First-principles data

formula & space group & system & method & remark & formation energy E$_{f}$ [eV] \\
\hline
TiV$_{2}$Ir & #131 & neutral vanadium on the Ir site, 32 atoms per supercell, pure elements as reference & DFT (LDA) & doubtful: it includes the strain energy of another functional's geometry & 2.35 \\
Sc2In3GaN6 & C2/m & neutral Ga-on-Sc antisite, 36-atom cell, from the pure elements & DFT-PBEsol & - & 3.72 \\
Sr$_{3}$MoO$_{6}$ & #148 & neutral O vacancy (site 1 of 2), 40 atoms per supercell, pure elements as reference & DFT-r2SCAN & - & 5.41 \\
CrGa$_{4}$ & #229 & neutral Ga vacancy, 25-atom supercell, Ga-rich conditions & SG4 & doubtful: it includes the strain energy of another functional's geometry & 3.40 \\